We ran r2SCAN+U with independent particles and r2SCAN+U's gap, at long wavelengths on Ca2CrRuO6 (space group P21/c) and found that its Δn(ω→0) in the IPA is 0.042 and its n(0) (IPA) is 2.92. When LuCuO3 (space group Pbcm) is calculated with r2SCAN+U+rVV10 with independent particles and r2SCAN+U+rVV10's gap, at long wavelengths, the Δn(ω→0) in the IPA is 0.580 and the n(0) (IPA) is 2.83.